Calculated properties

Q: What does HSE06 ΔSCF on r²SCAN+rVV10 geometries give for a surface In atom (bonded to 3 P, and to N of the adsorbate; 0.2 Å below the adsorbate-free surface's top heavy atom; one of 2 alike) beside reacted Sn(NMe2)4 (split into C6H18N3Sn (on In) and C2H6N (on P)) on bare InP(110) (coverage 0.68 per nm²) (remark: its lab check passed, but had no case like this; other products may be lower)?
A: The In 3d5/2 binding energy shift relative to the substrate peak is 0.02 eV.

Task: estimate the PBEsol ΔSCF on r²SCAN+rVV10 geometries result for a surface In atom (bonded to 4 O, and to 2 F of the adsorbate; 1.1 Å below the adsorbate-free surface's top heavy atom; one of 2 alike) beside reacted MoF6 (split into F5MoO (with O from the slab, on In) and F (on In)) on surface-fluorinated bixbyite In$_2$O$_3$(111) (3.4 F_br/nm²) (surface concentration Γ = 0.56 nm⁻²) (remark: its lab check passed, but had no case like this; other products may be lower).
Answer: In 3d5/2 binding energy shift relative to the substrate peak 0.38 eV